DFT results

formula & system & functional & remark & result \\
\hline
polar ZrO$_{2}$ (Pca2_1, No. 29) with 12.5% Al occupancy of the cation positions, the dopants grouped on adjoining sites and 3.12% of the O positions left empty to compensate & stress-free Zr$_{28}$Al$_{4}$O$_{62}$ cell, monodomain, 1 = long axis, 3 = polarization direction with fluorite as the nonpolar reference & LDA & not checked against measurements & d33,f piezo coefficient of a clamped thin film (c-axis direction) -7.31 pm/V \\
HfO$_{2}$:Ba (Pca2₁, 6.25% cation-site substitution, 3.12% of O sites vacant for charge balance) & (111) film with ε$_{xx}$ = ε$_{yy}$ = 0% in the film plane, one quasirandom Hf$_{30}$Ba$_{2}$O$_{62}$ supercell, monodomain, index 1 for the long axis, index 3 for the polarization direction relative to fluorite & LDA & not checked against measurements & piezoelectric charge constant d$_{33}$,f of a clamped film, perpendicular to the film plane -3.35 pm/V \\